L12-ordered CoNi3, +2.4% biaxial strain in the (001) plane, other dimensions held | MEAM (force field) | energy relative to the unstrained cell 15.82 meV/atom | mean in-plane stress, positive in tension 9.059 GPa
L12 Au3Cu, -2% biaxial strain in the (110) plane | EAM (force field) | energy relative to the unstrained cell 6.861 meV/atom | mean in-plane stress, positive in tension -3.280 GPa
AlB2N3 (space group I-4m2), +0.75% biaxial strain in the (110) plane | LAK | energy relative to the unstrained cell 1.326 meV/atom | mean in-plane stress, positive in tension 4.548 GPa
Mo3O12W (space group Cm), -1.2% biaxial strain in the (001) plane | r2SCAN | energy relative to the unstrained cell 2.189 meV/atom | mean in-plane stress, positive in tension -2.200 GPa
BrHSeTl2 (space group P21/m), +1.2% biaxial strain in the (001) plane | PBEsol | energy relative to the unstrained cell 0.492 meV/atom | mean in-plane stress, positive in tension 0.246 GPa
AlCNSi (space group P3m1), +2.4% biaxial strain in the (0001) plane | vdW-DF-cx | energy relative to the unstrained cell 18.50 meV/atom | mean in-plane stress, positive in tension 11.15 GPa
Ge3S4Sn (space group Pm), +2.4% biaxial strain in the (001) plane, other dimensions held | rVV10 | energy relative to the unstrained cell 7.188 meV/atom | mean in-plane stress, positive in tension 1.940 GPa
Bi4O7 (space group P-1), +3% biaxial strain in the (100) plane | PBEsol | energy relative to the unstrained cell 13.50 meV/atom | mean in-plane stress, positive in tension 4.364 GPa
Cd4MgO5 (space group I4/m), +2% biaxial strain in the (100) plane | r2SCAN | energy relative to the unstrained cell 6.434 meV/atom | mean in-plane stress, positive in tension 3.996 GPa
GeHfSe4 (space group I41/a), +2.4% uniaxial strain along [100] | SevenNet-0 (machine-learned potential) | energy relative to the unstrained cell 2.553 meV/atom | uniaxial stress, positive in tension 1.506 GPa
Hg2Te2Se3S (space group Cm), +1.5% biaxial strain in the (001) plane, other dimensions held | r2SCAN+D3(BJ) | energy relative to the unstrained cell 4.072 meV/atom | mean in-plane stress, positive in tension 1.550 GPa
pyrite-type MgO2, -1% biaxial strain in the (001) plane | PBEsol | energy relative to the unstrained cell 1.996 meV/atom | mean in-plane stress, positive in tension -3.027 GPa